Simulation summary

Q: What does r²SCAN+rVV10 give for melt-quenched amorphous Ti0.56Ta0.37Lu0.07Ox (remark: a learned potential made the glass; this method failed its lab check; its conductivities tend to be low)?
A: The Allen-Feldman thermal conductivity at 300 K is 0.832 W/(m K) and the thermal diffusivity at 300 K is 0.343 mm²/s.

Task: estimate the r²SCAN+rVV10 result for melt-quenched amorphous silicon-nitrogen (57 at.% Si and 43 at.% N, ρ = 2.510 g/cm³) (remark: a learned potential made the glass; this method failed its lab check; its conductivities tend to be low).
Answer: Allen-Feldman thermal conductivity (600 K) 1.13 W/(m K)

Q: What does r²SCAN+rVV10 give for melt-quenched amorphous SiH (atomic ratio Si:H = 67:33, ρ = 1.836 g/cm³) (remark: a learned potential made the glass; the alloy has partly unmixed)?
A: The Cahill-Pohl minimum thermal conductivity at 300 K is 0.96 W/(m K), the Cahill-Pohl minimum thermal conductivity at high temperature is 1.1 W/(m K), the longitudinal speed of sound is 6.02 km/s and the transverse speed of sound is 3.57 km/s.

Task: estimate the r²SCAN+rVV10 result for melt-quenched amorphous Zn0.41In0.28Sn0.24W0.07Ox (remark: a learned potential made the glass).
Answer: harmonic heat capacity (100 K) 0.182 J/(g K), harmonic heat capacity (150 K) 0.259 J/(g K), harmonic heat capacity (200 K) 0.318 J/(g K), harmonic heat capacity (250 K) 0.362 J/(g K), harmonic heat capacity (300 K) 0.393 J/(g K) and harmonic heat capacity (400 K) 0.433 J/(g K)